DFT results

| crystal | space group | case | theory | result |
|---|---|---|---|---|
| monoclinic Al$_4$P$_3$Sb | Cm, No. 8 | sheared by +2.4% between the [010] and [001] axes | HSE06@PBE | calculated smallest direct gap 1.379 eV |
| orthorhombic Se | Pmma, No. 51 | (001) biaxial strain, ε = +1.5% | DFT-LDA | density of states within about 0.2 eV of the Fermi level 0.492 states/eV per atom; mean Fermi velocity 9.609 10⁵ m/s |
| PbHgSe2 | Cm | - | rev-vdW-DF2 | electron effective mass 0.73 m_e |
| monoclinic lithium chromium iron oxide (Li$_3$Cr$_2$Fe$_2$O$_8$) | C2/m, No. 12 | - | PBE+U | largest spin moment on one atom 4.290 μB |
| orthorhombic tin germanide (SnGe$_9$) | Imm2, No. 44 | - | DFT (PBEsol) | longest distance from Ge to its first shell of neighbours 2.629 Å |
| trigonal S$_3$SeSn$_2$ | P3m1, No. 156 | at 1 GPa | PBE+D3(BJ) | volume 23 Å³/atom |
| hafnium zirconium sulfide (HfZrS$_4$) | - | nanosheet | HSE06@PBE | ionization potential 6.9 eV |
| rhombohedral indium selenide (In$_4$Se$_3$) | R$\bar{3}$m, No. 166 | - | SCAN | density of states within about 0.2 eV of the Fermi level 0.407 states/eV per atom |
| rhombohedral scandium aluminum indium nitride (Sc$_8$AlInN$_{10}$) | R$\bar{3}$m, No. 166 | - | HSE06 hybrid DFT | calculated band gap 1.2 eV |
| hexagonal MoSSe | P$\bar{6}$m2, No. 187 | (0001) biaxial strain, ε = -1% | DFT-LDA | calculated smallest direct gap 1.084 eV |
| Zr2AgCuSi4 | P-4m2 | +0.5% uniaxial strain along [110] | DFT (PBEsol) | density of states within about 0.2 eV of the Fermi level 0.399 states/eV per atom; energy relative to the unstrained cell 0.313 meV/atom; uniaxial stress, positive in tension 1.216 GPa |
| cubic Bi | Im$\bar{3}$m, No. 229 | - | DFT (PBEsol) | density of states within about 0.2 eV of the Fermi level 0.643 states/eV per atom |